Calculated properties

Crystal  Space group  System  Functional  Remark  Result
Ru(10-10) whose terrace holds 1.1 Cl atoms per nm²  -  etch step *RuOCl2 + *Cl → RuOCl3(g) (the Ru is an adatom, and takes Cl from the terrace), 0.92 nm² supercell  rev-vdW-DF2//r2SCAN+rVV10  not checked against measurements; its electronic state is in doubt; r2SCAN+rVV10's magnetism here may be an artefact; the open-shell product is less sure  overall barrier (largest rise from any state to a later one, desorption included) 7.85 eV
an adatom of Al on the Se face on free-standing monolayer MoSSe (Janus 2H)  -  -  r2SCAN+rVV10  the carrier is lower when delocalised; such values missed their lab check  transition level above valence band (0/-1) 2.04 eV; transition level below conduction band (0/-1) -0.37 eV; transition level relative to the vacuum level (0/-1) -3.84 eV
germanium (Ge)  -  Zn_i, at the measured lattice, charge +1, spin 1/2, about Td symmetry, nucleus: Ge with 4 Ge at 2.44 to 2.45 Å, 4.71 Å from the atom with the most spin, mean of 12 alike  HSE  probably depends on the cell's size; the isotropic part lacks core polarization  principal ⁷³Ge hyperfine value (smallest in size) -2.86 MHz; principal ⁷³Ge hyperfine value (middle in size) -2.90 MHz; principal ⁷³Ge hyperfine value (largest in size) -4.06 MHz
indium phosphide (InP)  -  P_In–Va_In center, charge -1, Cs symmetry, local vibrational mode: the 4th highest of 10 found about its light atoms, mostly of atoms other than the defect's P, in a phonon gap  r²SCAN  its lab check passed, but had no case like this; further local modes may be missing  harmonic wavenumber 284 cm-1
trimolybdenum silicide (Mo3Si)  Pm-3n, #223  free-standing (100) slab, 0.92 nm thick,, 7 atomic layers thick, with two Mo/Si-terminated surfaces  r²SCAN  -  density of states at the Fermi level 0.678 states/(eV atom)
the gas-phase ligand exchange NbHCl4 + SiH4 → NbH2Cl3 + SiH3Cl  -  -  PBE0-D3(BJ)//ωB97X-D3(BJ)  not checked against measurements  activation enthalpy at 298 K (from separated reactants, singlet path) 74.8 kJ/mol
monoclinic gallium oxide  -  Na_Ga, 6-coordinate Ga site, mean Ga–O bond length 2.00 Å, spin-only moments 1 μB (charge -1) and 0 μB (charge -2)  DD-r2SCAN  such values missed their lab check  relaxation energy (charge -1, from the geometry of charge -2) 1.27 eV; Huang Rhys factor (charge -1, from the geometry of charge -2) 34; effective phonon energy (charge -1, along the -1/-2 configuration coordinate) 32 meV; relaxation energy (charge -2, from the geometry of charge -1) 1.42 eV; Huang Rhys factor (charge -2, from the geometry of charge -1) 34; effective phonon energy (charge -2, along the -1/-2 configuration coordinate) 37 meV
a-HfO2/a-In2O3 stack  -  O atom (bonded to 4 In at 2.09 to 2.30 Å; 3.8 Å from the defect's centre; 4.8 Å into the amorphous In2O3 from the interface) at an O vacancy (charge +2; 2.6 Å into the amorphous In2O3 from the interface) in a stack  PBEsol ΔSCF on HSE06 geometries  atoms' shifts narrowly missed their lab check; one small model of the interface; includes a wider rearrangement of the stack  core-level O 1s binding-energy shift (relative to the same atom without the defect) 0.88 eV; initial-state part of the O 1s shift (relative to the same atom without the defect) 0.97 eV; final-state (screening) part of the O 1s shift (relative to the same atom without the defect) -0.09 eV